Mo(N(CH3)2)4* → Mo(CH3NCH2)(N(CH3)2)3* + H* on Si-precovered Mo(110) (14.3 Si/nm²), 1.75 nm² cell by optB88-vdW//rev-vdW-DF2 (remark: the same calculation in rev-vdW-DF2 missed its lab check on clean surfaces' barriers; it binds differently on the clean surface; the clean surface's cell may differ in width) -> change in apparent activation energy relative to the clean surface, both measured from the gas phase 2.69 eV
reaction Rh(acac)3* → Rh(CH3C(O)CHC(CH2)O)(acac)2* + H* on Rh(111) precovered with 3.8 NH per nm², 1.57 nm² cell, acac: acetylacetonate by RPBE//rev-vdW-DF2 -> change in apparent activation energy relative to the clean surface, both measured from the gas phase 1.03 eV
the reaction H2* → 2 H* on Al-terminated θ-CuAl2(001) precovered with 9.6 Cl per nm², 1.46 nm² cell by rev-vdW-DF2 (remark: this method missed its lab check on clean surfaces' barriers; the layer has a lower arrangement that the search missed; the saddle has no imaginary mode on a rigid slab; the surface itself rearranges; may include a further rebuilding of the surface; DFT didn't follow the whole path; it binds differently on the clean surface) -> change in apparent activation energy relative to the clean surface, both measured from the gas phase 0.37 eV
reaction RuCp2* → Ru(Cp)* + (Cp)* on Ru(0001) precovered with 3.8 NH per nm², 1.59 nm² cell by r²SCAN+rVV10//rev-vdW-DF2 (remark: the same calculation in rev-vdW-DF2 missed its lab check on clean surfaces' barriers; the saddle is mainly another motion than the bond's breaking; it binds differently on the clean surface; the clean surface's value is doubtful) -> change in apparent activation energy relative to the clean surface, both measured from the gas phase 0.64 eV
reaction Ir(acac)3* → Ir(acac)2* + acac* on Ir(111) precovered with 1.9 acac per nm², 1.61 nm² cell, acac: acetylacetonate by optB88-vdW//rev-vdW-DF2 (remark: the same calculation in rev-vdW-DF2 missed its lab check on clean surfaces' barriers; the barrier may be too high, as the path starts above the reactants' lowest state; the clean surface was searched harder than the layer; DFT didn't follow the whole path; it binds differently on the clean surface; the clean surface's value is doubtful) -> change in apparent activation energy relative to the clean surface, both measured from the gas phase 1.71 eV
the reaction Ni(acac)2* → Ni(CH3C(O)CC(CH3)O)(acac)* + H* on Al/Ni-terminated NiAl(110) precovered with 7.3 CH3 per nm², 1.64 nm² cell, acac: acetylacetonate by rev-vdW-DF2 (remark: this method missed its lab check on clean surfaces' barriers; it binds differently on the clean surface) -> change in apparent activation energy relative to the clean surface, both measured from the gas phase 1.23 eV
Mo–Cl bond cleavage (MoCl* → Mo* + Cl*) on the O-covered (12.1 atoms/nm²) Si termination of tetragonal MoSi2(112), 1.24 nm² cell by RPBE//rev-vdW-DF2 (remark: the layer has a lower arrangement that the search missed; the saddle has no imaginary mode on a rigid slab; the surface itself rearranges; the layer rearranges into a higher form than its reference, and a lower one may exist; may include a further rebuilding of the surface) -> change in apparent activation energy relative to the clean surface, both measured from the gas phase 1.26 eV
reaction SiH2Cl2* → SiHCl2* + H* on Si-terminated CoSi2(111) precovered with 5.4 SiCl per nm², 1.12 nm² cell by RPBE//rev-vdW-DF2 (remark: the clean surface's value is doubtful) -> change in apparent activation energy relative to the clean surface, both measured from the gas phase 0.79 eV